When α-Al2O3 (space group R-3c) is calculated with DFT (PBEsol), the unit cell dimension a is 4.774 Å, the c-axis lattice parameter is 13.02 Å, the ρ_calc is 3.955 g/cm³, the average nearest-neighbor distance is 1.861 Å and the mean separation ⟨d⟩ between aluminum and its 6 closest neighbors is 1.918 Å. Measurements on it find a = 4.758, c = 12.991 Å (sapphire, 298 K) and a density of 3.9 g/cm³ (trigonal).